{"formula": "barium arsenide (Ba2As)", "sg": "I4/mmm", "case": "(100) facet, 7.4 Å thick film", "xc": "r2SCAN", "E_surf [J/m2]": 0.44}
{"formula": "intermetallic V5Au", "sg": "Cmmm", "case": "gold-site silver, on 1 of 4 sublattice sites", "xc": "LDA", "density of electronic states g(E) within roughly 0.4 eV on either side of the Fermi level [states/eV per atom]": 1.058}
{"formula": "La2SbSe", "case": "(11-20) film, about 9 Å thick ({110} on the underlying cubic axes)", "xc": "PBEsol", "a-axis length [Å]": 7.604, "b-axis length [Å]": 7.670, "mean NN distance [Å]": 3.009, "out-of-plane distance between the outermost atoms [Å]": 7.005}
{"formula": "Li4NbFe3O12", "sg": "P2", "case": "neutral Fe vacancy (site 2 of 3), 40-atom cell", "xc": "r²SCAN+rVV10", "remark": "not the ground state", "total magnetic moment per cell [μ_B]": 20, "largest on-site spin moment [μ_B]": 2.262}
{"formula": "intermetallic Ca3Mg2Ag", "sg": "C2/m", "case": "neutral boron interstitial, calculated in a cell of 36 atoms", "xc": "r²SCAN+SOC", "density of electronic states g(E) within roughly 0.4 eV on either side of the Fermi level [states/eV per atom]": 0.683}
{"formula": "manganese zinc gallium oxide (MnZnGa4O8)", "sg": "F-43m", "xc": "BLYP", "remark": "doubtful: it includes the strain energy of another functional's geometry", "ΔH_f [eV per atom]": -1.85}
{"formula": "Ba6Mg6AsP5H6", "sg": "P31m", "xc": "PBEsol", "directional harmonic mean hole mass ⟨1/m_h*⟩⁻¹ [m_0]": 0.476, "energy relative to the composition-weighted average of BaMgAsH and BaMgPH in their P3m1 forms [meV per atom]": 0.494}
{"formula": "cesium tin sulfide (CsSnS3)", "case": "(110)-oriented slab, ≈7 Å thick, S → Te substitution at the outermost S sites", "xc": "HISS", "ionisation energy [eV]": 5.83}
{"formula": "Pb3Sn2SeTe4", "sg": "I4/mmm", "case": "(110) facet, 9.5 Å thick film", "xc": "HISS", "ionisation energy [eV]": 4.60}
{"formula": "Pd5Zn2Si", "sg": "Pbam", "case": "(100) surface, 10.7 Å film", "xc": "r²SCAN+D3(BJ)", "density of electronic states g(E) within roughly 0.2 eV on either side of the Fermi level [states/eV per atom]": 0.288}
{"formula": "manganese telluride (Mn2Te3)", "sg": "P6_3/mcm", "xc": "PBEsol", "ΔH_f [eV per atom]": -0.15}
{"formula": "intermetallic Hf3Rh2In3", "sg": "P31m", "case": "indium-site zinc, on 1 of 18 sublattice sites", "xc": "HSE06", "density of electronic states g(E) within roughly 0.4 eV on either side of the Fermi level [states/eV per atom]": 0.351}
{"formula": "AgCu2I4", "sg": "I-4", "case": "neutral Cu-on-Ag antisite, 35-atom cell", "xc": "r²SCAN+rVV10", "density of electronic states g(E) within roughly 0.4 eV on either side of the Fermi level [states/eV per atom]": 0.718}
{"formula": "intermetallic Ti3CoAl8", "sg": "P2/m", "case": "neutral aluminum vacancy (site 3 of 5), calculated in a cell of 24 atoms", "xc": "HISS", "density of electronic states g(E) within roughly 0.4 eV on either side of the Fermi level [states/eV per atom]": 0.359}
{"formula": "Cu3AsS2Se2", "sg": "Fmm2", "case": "arsenic-site phosphorus, on 1 of 4 sublattice sites", "xc": "PET-OMat-S (machine-learned potential)", "energy of substitution [eV]": -0.14}
{"formula": "calcium nickel phosphide (CaNi2P4)", "sg": "Fddd", "case": "(010) facet, 9.2 Å thick film", "xc": "HISS", "calculated electronic band gap [eV]": 0.00}
{"formula": "Ca2BiAs", "sg": "P4/mmm", "case": "(110) surface, 7.5 Å film", "xc": "r²SCAN+SOC", "calculated electronic band gap [eV]": 0.00}
{"formula": "RuAl5", "sg": "I4/mcm", "case": "Si substituting for Al (2-fold site), 10% Si", "xc": "r2SCAN", "a-axis length [Å]": 6.425, "cell parameter along the c axis [Å]": 9.502, "average distance from the dopant site to its 2 nearest neighbors [Å]": 2.288, "change in average atomic volume [%]": -1.068}
{"formula": "intermetallic YHfPt6", "sg": "P4/mmm", "case": "neutral platinum vacancy (next to 8 Pt and 4 Y), 32-atom cell, chemical potentials of the pure elements", "xc": "BEEF-vdW", "remark": "doubtful: it includes the strain energy of another functional's geometry", "energy of formation [eV]": 1.68}
{"formula": "WSTe", "sg": "P6_3mc", "case": "two-dimensional structure, 2-layer stack", "xc": "HSE06@PBE", "calculated electronic band gap [eV]": 0.58}
{"formula": "Rb4SeTe", "sg": "R-3m", "xc": "PBEsol", "G_Hill [GPa]": 6.13, "isotropic Young's modulus in the Voigt–Reuss–Hill (VRH) scheme [GPa]": 16.05, "elastic stiffness c11 [GPa]": 21.54, "elastic stiffness c12 [GPa]": 9.93, "elastic stiffness c13 [GPa]": 10.26}
{"formula": "Ca4AuAgN2", "sg": "Amm2", "case": "(010) surface, 5.3 Å film", "xc": "HISS", "remark": "doubtful: it includes the strain energy of another functional's geometry", "E_surf [J/m2]": 1.29}
{"formula": "Pt4SeS7", "sg": "Pm", "xc": "r²SCAN+D3(BJ)", "volume [Å^3/atom]": 19.4}
{"formula": "Cu2ZnHfS4", "sg": "P-42m", "xc": "PBEsol", "elastic stiffness c44 [GPa]": 23.67, "Hill-averaged Poisson ratio": 0.389, "longitudinal sound speed in the polycrystalline material [km/s]": 4.567, "v_t (polycrystal) [km/s]": 1.946, "Debye temperature Θ_D from the average sound velocity [K]": 244.5}
{"formula": "PbSn4SeTe4", "sg": "I4/mmm", "case": "(100) facet, 4.4 Å thick film", "xc": "PBEsol", "electron affinity χ [eV]": 3.70}
{"formula": "HfAu4Ga", "case": "(100) film, about 7 Å thick ({110} on the underlying tetragonal axes), with Ag for the outermost Au", "xc": "PBEsol", "electron work function [eV]": 4.67}
{"formula": "Cs5AuO2Se", "sg": "P4/mmm", "case": "gold-site platinum, on 1 of 4 sublattice sites", "xc": "DSH", "remark": "doubtful", "calculated largest energy gap near the Fermi level [eV]": 3.344}
{"formula": "intermetallic Pd7Sn", "sg": "Fm-3m", "case": "tin-site aluminum, on 1 of 4 sublattice sites", "xc": "PBEsol", "density of electronic states g(E) within roughly 0.4 eV on either side of the Fermi level [states/eV per atom]": 1.126}
{"formula": "intermetallic ScPd2AgGa2", "sg": "P-3m1", "xc": "PBEsol", "ΔH_f [eV per atom]": -0.64}
{"formula": "intermetallic Sc3Ru2Al", "sg": "P4/mmm", "case": "(110) facet, 4.6 Å thick film", "xc": "HSE06", "remark": "doubtful", "density of electronic states g(E) within roughly 0.2 eV on either side of the Fermi level [states/eV per atom]": 0.419}
{"formula": "zirconium gallium carbide (Zr10Ga6C)", "sg": "P-31m", "xc": "r2SCAN", "density of electronic states g(E) within roughly 0.4 eV on either side of the Fermi level [states/eV per atom]": 0.752}
{"formula": "intermetallic Nb3W4Mo4", "case": "(100)-oriented slab, ≈14-Å-thick layer with the outermost W substituted by Co, indices in the ordered crystal's lattice basis", "xc": "HISS", "remark": "doubtful", "total magnetic moment per atom [μ_B/atom]": 0.31}